Simulation summary

PBEsol gives a (11-20)-oriented surface of lanthanum lutetium scandium oxide (La$_2$LuScO$_6$) [P-6m2] (d$_{slab}$ = 3.8 Å) a calculated band gap of 3.06 eV.

PBEsol predicts that the BiSO$_3$F(010) surface [P2$_1$/m] (d$_{slab}$ = 3.5 Å) has a calculated band gap of 2.00 eV.